First-principles data

DFT (r2SCAN) gives Br3RbYb (#221) an average electron effective mass of 0.36 m0.
TASK predicts that IrNiSnZr (#160) (ε_[11-20] = -1.2%, uniaxial) has an electronic DOS in a window of about ±0.2 eV centered on the Fermi energy of 0.598 states/eV per atom and a Fermi velocity averaged over the Fermi surface of 3.995 10⁵ m/s.
PET-OMat-S (machine-learned potential) predicts that Hf2KLaO6 (#38) has a mean atomic volume of 14.1 A^3/atom.
LC-ωPBE gives antiperovskite Ba3OSn a calculated Eg of 3.49 eV.